Computed values

With HSE06 on r2SCAN geometries, we obtain for an O atom (bonded to 1 In and 2 Ga; 2.94 Å from the defect) at an O vacancy holding two H (charge 0; as two H on metals; the missing O was bonded to 1 In and 2 Ga; nearest metals Ga at 2.0 Å, Ga at 2.0 Å, In at 2.4 Å, Zn at 2.9 Å and Zn at 3.0 Å) in amorphous InGaZnO4 (remark: such values missed their lab check; a learned potential made the glass) a quadrupole coupling C_Q of ¹⁷O of 5.90 MHz.
With transition-state theory on r2SCAN+rVV10, we obtain for the reaction O-H* + (O)2Si(SiCl3)Cl* → (O)3Si(SiCl3)* + HCl (later ligand exchange; following O-H* + Si2Cl6 → O-Si(SiCl3)Cl2* + HCl and then O-H* + O-Si(SiCl3)Cl2* → (O)2Si(SiCl3)Cl* + HCl; the grafted Si is bonded to two O of the surface; SiCl3 = trichlorosilyl) on amorphous SiO2 with 4.1 OH per nm² (1.45 nm² cell) (remark: this method missed its lab check on barriers; may be largely strain; one patch of a glass that a learned potential made) a log10 of the rate constant of crossing the barrier in s⁻¹ (100 °C) of -24.1, a log10 of the rate constant of crossing the barrier in s⁻¹ (200 °C) of -16.4, a log10 of the rate constant of crossing the barrier in s⁻¹ (300 °C) of -11.4 and a log10 of the rate constant of crossing the barrier in s⁻¹ (400 °C) of -7.9.
With rev-vdW-DF2//r2SCAN+rVV10, we obtain for the reaction [C4H7O]* + HfI4 → I* + [C4H7O]HfI3* at a full inhibitor layer of butanal (bound by butanal → C4H7O* + ½ H2; 3.8 per nm²) on clean ruthenium (0001) surface (slab cell with a surface area of 1.57 nm²) (remark: not checked against measurements) a reaction energy (from the separated reactants to the adsorbed products) of -1.45 eV.
Calculations on cleavage on the (210) plane of Si (Fd-3m) (cut between atomic planes 0.61 Å apart) with DFT (r2SCAN) (remark: not checked against measurements) yield a relaxed work of separation (both faces together, in the 1×1 cell) of 3.41 J/m², a rigid work of separation (both faces together, unrelaxed) of 4.50 J/m², a peak traction (in rigid separation) of 30.6 GPa, an opening at the peak traction of 0.8 Å and a rigid work of separation per broken bond of 2.32 eV.
Calculations on the reaction Mo(C6H6)2 → C12H11Mo* + H* (by C-H scission) at a full inhibitor layer of butanethiol (bound by BuSH → C4H9S* + ½ H2; 5.9 per nm²), less one molecule per cell, on clean molybdenum (110) surface (lateral cell area 1.54 nm², under 10 Pa of gas) with transition-state theory on optB88-vdW//r2SCAN+rVV10 (remark: not checked against measurements; a spectator ligand has slipped on or left its metal; a structure isn't fully relaxed; assumes that the H is carried off; with estimated vibrations) yield a log10 of the net rate per site in s⁻¹, ignoring competing reactions (150 °C) of -29.2, a log10 of the net rate per site in s⁻¹, ignoring competing reactions (250 °C) of -23.8 and a log10 of the net rate per site in s⁻¹, ignoring competing reactions (350 °C) of -20.1.
Calculations on the reaction O-H* + Hf(MeCp)2Me(OMe) → O-Hf(MeCp)2(OMe)* + CH4 (Hf(MeCp)2Me(OMe) = methoxo(methyl)bis(methylcyclopentadienyl)hafnium) at a full inhibitor layer of trimethoxy(propyl)silane (bound by Si(nPr)(OMe)3 + H* → SiC5H13O2* + CH4O; 2.5 per nm²), less one molecule per cell, on amorphous HfO2 surface with an OH density of 6.7 nm⁻² (lateral cell area 1.19 nm², under 10 Pa of gas) with transition-state theory on HSE06-D3(BJ)//r2SCAN+rVV10 (remark: not checked against measurements; a spectator ligand has slipped on or left its metal; one patch of a glass that a learned potential made; with estimated vibrations) yield a log10 of the rate constant of the reaction from the adsorbed state in s⁻¹ (250 °C) of -9.3.
With transition-state theory on rev-vdW-DF2//r2SCAN+rVV10, we obtain for the reaction MoO2Cl2 → MoOCl2* + O* at a full inhibitor layer of butylphosphonic acid (bound by BuPO3H2 → PC4H10O3* + ½ H2; 5.4 per nm²) on clean tungsten (110) surface (lateral cell area 1.48 nm², under 10 Pa of gas) (remark: not checked against measurements; a higher saddle may lie on the way; from a constrained structure, not a true saddle; its electronic state is in doubt; other bonds change too; the inhibitors move aside, over an unknown barrier; the top may be a constrained point on the way into the layer; with estimated vibrations) a log10 of the reverse rate constant in s⁻¹ (400 °C) of -0.9.
With PW6B95-D3(BJ)//ωB97X-D3(BJ), we obtain for gas-phase abstraction from NbCl5 by CH3 to form NbCl4 and CH3Cl (remark: the same calculation in ωB97M-V missed its lab check on transition metals' reaction enthalpies) a reaction enthalpy at 298 K of -72.9 kJ/mol.